1. trifluorophosphine [Ama2], (100) in-plane biaxial strain of -1.5%: HSE06+D3 electron band mass 1.74 mₑ